Calculated properties

a cluster of 4 Zn atoms on the clean β-Si3N4(0001) surface (lowest in energy among the heaped or upright isomers) was studied in r2SCAN+rVV10 (remark: the surface is metastable, as it has a lower form), where its shortest intracluster Zn–Zn distance equals 2.60 Å, its min. distance to a surface nitrogen atom equals 1.91 Å, its sum of the Bader charges of the cluster atoms equals 1.50 e, its net Hirshfeld spin moment of the cluster equals 0.0 Bohr magnetons and its energy to detach the cluster from the support with its shape held frozen (positive if bound) equals 7.09 eV. Within r2SCAN+rVV10, Zn_2 on clean MgO(100) (most stable isomer lying flat on the surface) is found to have a shortest intracluster Zn–Zn distance of 2.87 Å, a min. distance to a surface oxygen atom of 2.48 Å, a sum of the Bader charges of the cluster atoms of -0.07 e, a net Hirshfeld spin moment of the cluster of 0.0 Bohr magnetons and an energy to detach the cluster from the support with its shape held frozen (positive if bound) of 0.62 eV.